Simulation summary

* amorphous indium gallium zinc oxide with an atomic ratio of In:Ga:Zn = 5:1:3, Zn atom (bonded to 4 O; 3.05 Å from the defect) at interstitial H (charge -1; as H on metal; nearest metals Zn at 1.7 Å, Zn at 1.9 Å, In at 2.3 Å, Ga at 2.4 Å and Zn at 3.1 Å): r²SCAN (remark: not checked against measurements; a learned potential made the glass; usually not the lowest form at this charge; without the cell's charged background, about 0.2 eV higher per unit of positive charge; with the core hole its sign may differ) initial-state Zn 1s binding-energy shift (relative to its element's mean in the defect-free film) -0.09 eV, initial-state Zn 1s binding-energy shift (relative to the same atom without the defect) 0.04 eV
* CH2OH(ads) on F-precovered Rh(111) with an F areal density of 11.9 × 10^14 cm⁻², 1.01 nm² cell: optB88-vdW//rev-vdW-DF2 (remark: the same calculation in rev-vdW-DF2 missed its lab check on clean surfaces; includes a transfer of charge that depends on the cell, and is probably overstated) formation energy (against CH4(g), H2O(g) and H2(g)) -0.17 eV
* amorphous indium gallium zinc oxide with an atomic ratio of In:Ga:Zn = 5:1:6, In atom (bonded to 5 O; 3.51 Å from the defect) at interstitial H (charge -1; as a hydroxyl; nearest metals Zn at 2.5 Å, Zn at 2.6 Å, Ga at 2.7 Å, In at 2.7 Å and In at 2.8 Å): LAK on r2SCAN geometries (remark: such values missed their lab check, which had only other elements; a learned potential made the glass; it may ionize in a larger cell; metals trap two of the electrons, and in HSE06 such forms are almost never as stable as charge +1; includes a lasting rearrangement of the glass) quadrupole coupling C_Q of ¹¹⁵In 219 MHz
* zincblende gallium arsenide [F-43m], interstitial Mn, charge +2, 5 unpaired electrons: PBEsol (partly with r2SCAN force constants) + T-matrix (remark: not checked against measurements; the defect's scattering is probably a little low; a charged defect's resonance can depend on the cell's size; leaves out scattering by the defect's spin or reorientation) lowest resonant phonon-scattering frequency (sharp or broad, from the scattering phase shifts) 3.2 THz
* C on Si's site with added H near the interface of nitrided SiO2 on the polar faces of 4H-SiC, 3.2 Å into the 4H-SiC from interface 1, the Si face, (0001), of 4H-SiC against nitrided SiO2: TASK (remark: one site in one model; shallow levels aren't counted; the passivant doesn't stay bonded at the defect) stable charge with the Fermi level at the VBM of 4H-SiC 1 e, stable charge with the Fermi level at the CBM of 4H-SiC -1 e
* zincblende aluminum arsenide, As-site C next to interstitial H, charge 0, C3v symmetry, local vibrational mode: the 2nd highest of 9, 2-fold degenerate: r²SCAN isotope shift of the harmonic wavenumber (D in place of the defect's H) -32.3 cm-1, harmonic H/D wavenumber ratio (D in place of the defect's H) 1.049, isotope shift of the harmonic wavenumber (¹³C in place of ¹²C at the defect's C) -15.1 cm-1
* Co diffusion along the coincidence interface of Cu(111) with N-terminated wurtzite AlN(000-1), matched at 13:9 surface cells, rotated by 13.9°, AlN strained by -2.2% and -2.2%: GGA-PBEsol (remark: the same calculation in r2SCAN missed its lab check; an idealized interface; the cell's two interfaces act on each other across the thin layer) energy of the substitutional Co above the most stable state of Co there 0.10 eV, energy of the pair of substitutional Co and a vacancy on Cu sites above the most stable state of Co there 0.66 eV, energy of the Co interstitial or interstitialcy above the most stable state of Co there 0.00 eV
* the aqueous reaction S(O)2(OH)(OOH) + SiH3(GeH3) → H2SO4 + SiH2(OH)(GeH3), undissociated molecules at 1 mol/L in pure water, no explicit solvent: LC-ωPBE-D3(BJ)/SMD//B3LYP-D4 (remark: checked against only a few measurements) Gibbs energy of reaction at 25 °C -433.4 kJ/mol